DFT results

DFT (r2SCAN) run on tetragonal Ba2In7Si [P-4m2, #115] finished: V/N = 29.4 Å³/atom
DFT (r2SCAN) run on monoclinic SmCu2O4 [C2/c, #15] finished: V/N = 11.3 Å³/atom
r²SCAN+rVV10 run on rhombohedral Ca2NiGe [R3m, #160] finished: V/N = 26.9 Å³/atom
r²SCAN+rVV10 run on BaAg2HfSe4 [I222] finished: V/N = 27.6 Å³/atom